{"formula": "monoclinic AlInPSb", "sg": "Cm, monoclinic", "xc": "OFR2", "V/N [Å³/atom]": 26.7}
{"formula": "triclinic PbHfSe3", "sg": "P-1, triclinic", "xc": "HSE06", "calculated direct band gap [eV]": 1.177}
{"formula": "SnNb2O6", "sg": "C2/c", "case": "-3% biaxial strain in the (001) plane", "xc": "DD-PBE0", "calculated energy band gap [eV]": 2.58, "experiment": "unstrained SnNb2O6 (C2/c): optical gap = 2.3 eV (powder, diffuse reflectance)"}
{"formula": "hexagonal MgRhAl", "sg": "P-62m, hexagonal", "xc": "BLYP", "V/N [Å³/atom]": 17.0}
{"formula": "wolframite-type magnesium molybdate", "xc": "MACE-MPA-0 (machine-learned potential)", "lowest optical phonon frequency at Γ (imaginary shown as negative) [cm-1]": 100.4}
{"formula": "cubic ScMnCuPt", "sg": "F-43m, cubic", "xc": "MACE-MPA-0 (machine-learned potential)", "bulk modulus K [GPa]": 111}
{"formula": "triclinic Ga2Al2S2Te3Se", "sg": "P1, triclinic", "xc": "MS2", "remark": "doubtful: it includes the strain energy of another functional's geometry", "formation energy from the elements [eV per atom]": -0.63}
{"formula": "orthorhombic Rb2ZnO2", "sg": "Ibam, orthorhombic", "xc": "PBEsol", "calculated direct band gap [eV]": 2.053}
{"formula": "In2MnCdF6", "sg": "Fm-3m", "case": "on the lattice of In2MnZnF6", "xc": "r2SCAN", "remark": "without LO-TO splitting", "ω_max(Γ) [cm-1]": 556}
{"formula": "tetragonal BeZnTe2", "sg": "P-4m2, tetragonal", "case": "+0.75% uniaxial deformation along [001]", "xc": "PBEsol", "low-frequency dielectric constant": 10.1}
{"formula": "Pd7Cu", "sg": "Fm-3m", "xc": "PBEsol", "bulk modulus K [GPa]": 200}
{"formula": "orthorhombic Mo2B3", "sg": "Imm2, orthorhombic", "xc": "PBEsol", "bulk resistivity at room temperature [μΩ·cm]": 16.9}
{"formula": "orthorhombic Eu2Rh4AsP3", "sg": "Amm2, orthorhombic", "xc": "PET-OMat-S (machine-learned potential)", "remark": "without LO-TO splitting", "ω_max(Γ) [cm-1]": 323}
{"formula": "tetragonal Mg6CuGa", "sg": "I4/mmm, tetragonal", "xc": "HSE06", "density of states within about 0.2 eV of the Fermi energy [states/eV per atom]": 0.306}
{"formula": "trigonal BaMnWO6", "sg": "P312, trigonal", "case": "+1% uniaxial deformation along [11-20]", "xc": "PBEsol", "maximum local spin moment [μB]": 2.524, "E_strain [meV per atom]": 0.585, "σ (uniaxial, tension positive) [GPa]": 1.332}
{"formula": "tetragonal MoFe3", "sg": "I4/mmm, tetragonal", "xc": "PBEsol", "remark": "doubtful", "formation energy from the elements [eV per atom]": 0.06}